Simulation summary

Crystal & Symmetry & System & Functional & Q$_{Bader}$(Bi), lowest-energy state [e] & Magnetic moment of Bi in the lowest-energy state [μ_B] & Defect-induced volume change upon relaxation, lowest-energy state [Å^3] & Minimum Bi-O distance in the ground state [Å] \\
\hline
IrO2 & P42/mnm & Bi migration by the vacancy mechanism, on Ir's site, paired with a vacancy of Ir & r2SCAN meta-GGA & 2.39 & 0 & 4.2 & 2.08 \\